Computed values

With HSE06, we obtain for O on Se's site next to a vacancy of Se in 2H-WSe2 [P63/mmc] (2H polytype, at the measured lattice, charge -1, Cs but nearly C3v symmetry, local vibrational mode: the highest of 3) a harmonic wavenumber of 573 cm-1. Calculations on antisite C on the Si sublattice next to an interstitial F atom (C_{Si}–Fᵢ) in 4H-silicon carbide (at a hexagonal (h) Si lattice site, total spin moment 1 μB in the 0 charge state and 0 μB in the -1 charge state, a metastable rather than ground state in the -1 charge state) with HSE06 (remark: one charge is never the lowest (negative U); the pair isn't bound at some charges; from an extrapolated curve; such barriers missed their lab check, and real ones can be far lower) yield a hole capture barrier E_b (classical, CCD, initial charge state q = -1) of 0.78 eV. With RPBE//r²SCAN+rVV10, we obtain for the reaction Hf(Me2amd)3* + F* → HfF(Me2amd)3(g) (Me2amd = N,N'-dimethylacetamidinate) at the added Hf atom (originally bonded to 6 F) on HfF₄(100) with one added HfF₄ unit (simulation cell with a 1.52 nm² cross-section parallel to the surface) (remark: not checked against measurements; a state may be metastable) an E_des of the etch product of 0.19 eV. Calculations on substitutional N on the O site next to substitutional N on the O site (NO–NO) in C-type yttrium oxide (most stable configuration of each charge state) with r²SCAN (remark: the supercell may bias an open shell's anisotropy; not checked against measurements) yield a minimum dE_f/dε over defect orientations for biaxial tensile strain in the (001) plane, q = +2, E_F at the VBM of -125 meV/%, a maximum dE_f/dε over defect orientations for biaxial tensile strain in the (001) plane, q = +2, E_F at the VBM of 41 meV/%, a rate of change of the formation energy with uniaxial-stress tensile strain along [110], q = +2, Fermi energy at the valence band edge, lowest value over orientations of -50 meV/% and an upper limit over orientations of the formation energy vs. tensile strain slope, uniaxial stress along [110], charge +2, Fermi energy at the valence band edge of 51 meV/%. With PBE0-D3(BJ) on r²SCAN+rVV10 geometries, we obtain for the reaction Si-O + H2S → Si-SH + H-O of one molecule with one Si-O bond in Si₄₂C₁₀O₆₄ model of amorphous silicon oxycarbide containing 9 at.% carbon and no hydrogen (lowest among the bonds of this kind examined) (remark: barely checked against measurements; the glass is a bond-switching model; probably about 0.2 eV too low, to judge by coupled cluster on molecules) a saddle-point energy (isolated molecule + pristine glass taken as zero) of 0.42 eV. With HSE06-D3(BJ)//r²SCAN+rVV10, we obtain for the reaction O-SnMe(NMe2)2* + O3 → O-Sn(NMe2)2(OOOMe)* (oxidant's insertion; following O-H* + SnMe(NMe2)3 → O-SnMe(NMe2)2* + HNMe2; the grafted Sn is bonded to one O of the surface) on α-cristobalite SiO₂(101) terminated by 4.9 non-geminal single silanol groups per nm² (cell cross-section 1.63 nm² parallel to the surface) (remark: not checked against measurements; a spin crossing wasn't calculated; a structure isn't fully relaxed; its electronic state is in doubt; one determinant describes ozone poorly) a transition-state energy relative to the separated reactants of 0.44 eV and a reverse barrier of 2.77 eV. With rev-vdW-DF2, we obtain for the reaction SiHCl₃* → SiHCl₂* + Cl* on Si-terminated NiSi₂(111) precovered with 1.7 PF₃ per nm² (1.15 nm² of surface per periodic cell) (remark: this method missed its lab check on clean surfaces' barriers; DFT didn't follow the whole path; it binds differently on the clean surface) a change in transition-state energy from the clean surface, with both energies relative to the gas of -0.08 eV. Calculations on the reaction N-H* + N-B(NH2)2* → (N)2B(NH2)* + NH3 (condensation; following N-H* + BCl3 → N-BCl2* + HCl and then N-BCl2* + NH3 → N-BCl(NH2)* + HCl and then N-BCl(NH2)* + NH3 → N-B(NH2)2* + HCl; the grafted B is bonded to one NH of the surface) on β-phase Si₃N₄(0001) at coverages of 6.0 NH₂ nm⁻² and 6.0 NH nm⁻² (calculated in a cell of 1.50 square nanometers) with r²SCAN+rVV10 (remark: the saddle covers only part of the step; so low a frequency is only rough) yield a lower limit of the transition-state imaginary vibrational frequency of 89 cm-1. With PBE0-D3(BJ)//ωB97X-D3(BJ), we obtain for the gas-phase dissociative ionization e⁻ + VCl3(NEt2) → VCl2(NEt2) + Cl⁺ + 2 e⁻ (remark: not checked against measurements; a structure keeps a stray imaginary mode) a thermochemical threshold at 0 K of 16.29 eV. With r²SCAN+rVV10//rev-vdW-DF2, we obtain for NH2NH adsorbed on Ru(0001) precovered with 1.3 hfac per nm² (1.59 nm² cell, hfac: hexafluoroacetylacetonate) (remark: the same calculation in rev-vdW-DF2 missed its lab check on clean surfaces; the clean surface's cell may differ in width) an adsorption energy relative to that on the clean surface (positive = destabilized) of -0.41 eV. With PBEsol ΔSCF on HSE06 geometries, we obtain for a Si atom (bonded to 1 O at 1.65 Å and 3 N at 1.72 to 1.76 Å; 3.0 Å from the defect's centre; 1.8 Å into the amorphous Si3N4 from the interface) at an N dangling bond (backed by two Si) with Se in place of the N (charge 0; 4.2 Å into the amorphous Si3N4 from the interface) in a stack of SiO2 on Si3N4 (remark: atoms' shifts narrowly missed their lab check; one small model of the interface; the frozen core made Si's shifts 12% too large in test molecules) a XPS binding-energy shift of Si 2p from the same atom's defect-free value of 0.01 eV, an initial-state component of the Si 2p CLS vs. the same atom in the defect-free cell of 0.09 eV and a final-state term of ΔE_B(Si 2p) relative to the same atom in the defect-free model of -0.08 eV. Calculations on a Ga atom (bonded to 5 O; 3.36 Å from the defect) at interstitial H (charge -1; as H on metal; nearest metals Ga at 1.8 Å, In at 2.1 Å, In at 2.3 Å, In at 3.0 Å and Ga at 3.3 Å) in a-InGaO (In:Ga = 1:1) with LAK on r²SCAN geometries (remark: such values missed their lab check; a learned potential made the glass; usually not the lowest form at this charge) yield a C_Q(⁷¹Ga) of -14.9 MHz. With harmonic transition-state theory on rev-vdW-DF2, we obtain for MoCl₅(a) → MoCl₄(a) + Cl(a) on the Mo(321) surface with a preadsorbed aluminum density of 5.4 atoms/nm² (1.11 nm² of surface per periodic cell) (remark: this method missed its lab check on clean surfaces' barriers; it may split as it lands; may be too fast, as any rise to the separated fragments isn't counted) a base-10 logarithm of the forward reaction rate constant in s⁻¹ at 200 °C of 11.1, a base-10 logarithm of the forward reaction rate constant in s⁻¹ at 300 °C of 11.4 and a base-10 logarithm of the forward reaction rate constant in s⁻¹ at 400 °C of 11.5. With RPBE, we obtain for C at a vacancy of Al near Al on Hf's site in HfAl [#63] (remark: not checked against measurements) a formation energy relative to that of interstitial C next to a vacancy of Hf of -0.21 eV. With RPBE on r²SCAN geometries, we obtain for Cr on a lattice site (CrHf) in Hf (hafnium) [#194] (remark: not checked against measurements) a dissolution energy of Cr, referenced to bulk Cr of 0.97 eV. Calculations on substitutional Si on the Hf site next to substitutional Zr on the Hf site (SiHf–ZrHf) in baddeleyite-type hafnium oxide (q = +1, S = 1/2, approximately C1 symmetry) with HSE06 yield a total hafnium spin population of -0.02 electrons, a total oxygen spin population of 1.03 electrons, a total silicon spin population of -0.01 electrons and a total zirconium spin population of 0.00 electrons. Calculations on an O atom (bonded to 1 Si at 1.64 Å and 2 Hf at 2.15 to 2.27 Å; 2.6 Å from the defect's centre; 0.2 Å into the amorphous SiO2 from the interface) at interstitial H (charge -1; 0.5 Å into the amorphous SiO2 from the interface) in a stack of amorphous Hf0.5Zr0.5O2 on amorphous SiO2 with PBEsol ΔSCF on HSE06 geometries (remark: atoms' shifts narrowly missed their lab check; one small model of the interface; includes a wider rearrangement of the stack; includes this model's interface dipole) yield an oxygen 1s binding energy minus its average over the interior of the amorphous Hf₀.₅Zr₀.₅O₂ lacking the defect of 0.85 eV, an initial-state term of the O 1s XPS chemical shift, measured from the mean peak position within the amorphous Hf₀.₅Zr₀.₅O₂ layer of the model without the defect of 0.10 eV and a final-state shift ΔE_FS(O 1s) vs. the mean line inside a-Hf₀.₅Zr₀.₅O₂ without the defect of 0.75 eV. Calculations on the rearranged defect that replaces one Ti with B in TiSi [Pnma] with LAK + defect scattering theory (remark: not checked against measurements; only the initial slope, as a whole at.% may add far less; less reliable, as a host atom has left its site) yield an orientationally averaged specific residual resistivity (dilute limit) of 71.6 μΩ cm per at.%. With r²SCAN, we obtain for an O atom (bonded to 3 Ga; 2.38 Å from the defect) at an O vacancy (charge +2; the missing O was bonded to 3 Ga; nearest metals Ga at 1.9 Å, Ga at 2.6 Å, Ga at 2.8 Å, Ga at 3.0 Å and Ga at 3.0 Å) in amorphous Ga-Zn oxide (Ga:Zn = 5:1) (remark: not checked against measurements; a learned potential made the glass; includes a lasting rearrangement of the glass; without the cell's charged background, about 0.2 eV higher per unit of positive charge; with the core hole its sign may differ) an O 1s binding energy shift without final-state effects, relative to the O average in the defect-free film of 0.03 eV and a ΔE_B(O 1s, initial state) with respect to the same site in the defect-free cell of 0.52 eV. Calculations on LiIr3 [Imm2] (averaged over orientations, single crystal with fully diffuse surfaces) with RPBE + a Boltzmann size-effect model (remark: not checked against measurements; its bulk resistivity comes from a calculation that missed its lab check) yield an electrical resistivity at T = 295 K for a square cross-section interconnect line with 5 nm width of 36.8 uOhm cm, an electrical resistivity at T = 295 K for a square cross-section interconnect line with 10 nm width of 27.5 uOhm cm, an electrical resistivity at T = 295 K for a square cross-section interconnect line with 20 nm width of 23.0 uOhm cm and an electrical resistivity at T = 295 K for a square cross-section interconnect line with 50 nm width of 20.4 uOhm cm. With finite-field PBEsol, we obtain for those unreacted Ge-H bonds that were held in place (1 per cell) around the step O-H* + HfCl4 → O-HfCl3* + HCl on Ge(100)-(2×1) with coadsorbed OH and H (one pair per dimer, all OH along one edge of the dimer row) (cell covering 1.3 square nanometres) (remark: not checked against measurements; the product may have lower forms; each bond is taken as a local mode) a sum of the infrared intensities of their stretching vibrations after the step, for light polarized along the surface normal of 11 km/mol. Calculations on an ordered monolayer of the thiol C6H6S (R-SH → RS* + ½ H2, R = phenyl) on bare Ni(111) substrate (1-molecule cell, 3.21 molecules/nm²) with optB88-vdW on rev-vdW-DF2 geometries (remark: not checked against measurements; uncertain by about 0.2 μB; a ring has leant over, and binds through its carbons) yield a coating-induced spin moment change of the ferromagnetic slab of -1.1 μB per molecule. With r²SCAN, we obtain for Al on Ti's site next to N on O's site in anatase TiO2 [I41/amd] (charge +1, C1 but nearly Cs symmetry, atom: the defect's Al, with 4 O and 1 N as neighbours) an Einstein frequency along the stiffest axis (all other atoms fixed) of 571 cm-1, a second-highest vibrational wavenumber from the single-atom partial Hessian (all other atoms frozen) of 475 cm-1 and a lowest vibrational wavenumber from the single-atom partial Hessian (all other atoms frozen) of 394 cm-1. Calculations on cubic BN (F-43m) with Cd at 6.25% of the B positions and a dopant density of 5.3 × 10²¹ /cm³ (periodically doped with neutral impurities, r2SCAN cell parameters from before doping, excluding SOC) with LAK on r²SCAN geometries (remark: not checked against measurements; its carriers are neither clearly free nor bound; the valence band edge is ill-defined) yield a shift due to doping of the lowest-energy majority-spin level arising from the splitting of the valence band maximum (VBM) of -0.887 eV, a spectral weight of the lowest majority-spin VBM-derived level of 45 %, an energy of the second-lowest majority-spin VBM-derived level relative to the undoped VBM of 0.683 eV and a share of the valence-band-edge spectral weight in its second-lowest split component (majority spin) of 41 %. Calculations on the gas-phase ligand exchange MoCp2Cl2 + AlH3 → MoHCpCl2 + AlH2Cp with PBE0-D3(BJ)//ωB97X-D3(BJ) (remark: not checked against measurements; a lower saddle may exist) yield a TS enthalpy at 298 K vs. separated reactants (triplet path, step 1 of 2) of -2.2 kJ mol⁻¹. With LDA, we obtain for m-ZrO₂ in P21/c with S replacing anions on 6.25% of anion sites (unstrained Zr₃₂O₆₀S₄ supercell) (remark: not checked against measurements) a relative energy with respect to the ferroelectric Pca2_1 phase of -60.5 meV per formula unit. With HISS, we obtain for substitutional Cu on the Al site (CuAl) in α-alumina [#167] (N↑ − N↓ equivalent to 2 μB at q = 0 and 1 μB at q = -1) (remark: such values missed their lab check) a structural relaxation energy of the q = 0 state from the atomic positions of the q = -1 state of 1.22 eV, a Huang–Rhys S of the final charge state 0 after a vertical transition at the geometry of charge state -1 of 18, an effective phonon energy at charge 0, 0/-1 configuration coordinate of 58 meV, a structural relaxation energy of the q = -1 state from the atomic positions of the q = 0 state of 1.26 eV, a Huang–Rhys S of the final charge state -1 after a vertical transition at the geometry of charge state 0 of 19 and an effective phonon energy at charge -1, 0/-1 configuration coordinate of 57 meV. Calculations on copper at the boron position in cubic BAs [#216] (lowest-energy structure taken separately for each charge) with HSE06 (remark: not checked against measurements) yield an isotropic elastic dipole in charge state -2 with the Fermi level at the VBM (positive for lattice expansion) of 10.5 eV. Calculations on interstitial Zr in monoclinic ZrO2 [P21/c] (net spin 0 μB at charge 0 and 1 μB at charge -1, in a metastable form at charge 0) with DD-r²SCAN (remark: a lower electronic state was found; from an extrapolated curve; such values missed their lab check) yield a structural relaxation energy of the q = -1 state from the atomic positions of the q = 0 state of 1.24 eV. Calculations on an O atom (bonded to 1 Ga and 3 Zn; 2.93 Å from the defect) at an O vacancy holding two H (charge +2; as one H on metal and a hydroxyl; the missing O was bonded to 4 Zn; nearest metals Zn at 1.9 Å, Zn at 1.9 Å, Zn at 2.3 Å, Zn at 2.9 Å and Zn at 3.1 Å) in a-GaZnO (Ga:Zn = 1:5) with r²SCAN (remark: not checked against measurements; a learned potential made the glass; without the cell's charged background, about 0.2 eV higher per unit of positive charge; with the core hole its sign may differ) yield an O 1s binding energy shift without final-state effects, relative to the O average in the defect-free film of 0.79 eV and a ΔE_B(O 1s, initial state) with respect to the same site in the defect-free cell of 0.15 eV. With TASK on r²SCAN geometries, we obtain for GaSb:S (F-43m, [S] = 1.1×10²¹ cm⁻³, 6.25% of the Sb sublattice) (periodically repeated neutral impurity, at the pure host's r2SCAN+rVV10 lattice constants, SOC not included) (remark: not checked against measurements) a ΔE_VBM (doped minus undoped, host cores aligned) of -0.172 eV, a valence-band-edge spectral weight after doping of 91 %, a VBM weight on S of 1.9 %, a shift of the conduction band minimum on doping, referenced to the host atomic cores of -0.474 eV, a spectral weight retained by the conduction band edge of 83 % and an atom-projected weight of S at the conduction band edge E_C of 4.3 %. Calculations on substitutional Nb on the Al site (NbAl) in Ru₂Al₃ [#139] (lowest-energy inequivalent site, rich limits bounded by the elemental phases or spontaneous vacancy formation, competing compounds not considered) with RPBE on r²SCAN geometries (remark: not checked against measurements) yield a solution energy of Nb under Ru-rich conditions, relative to bulk Nb of -0.98 eV and a solution energy of Nb under Al-rich conditions, relative to bulk Nb of 0.14 eV.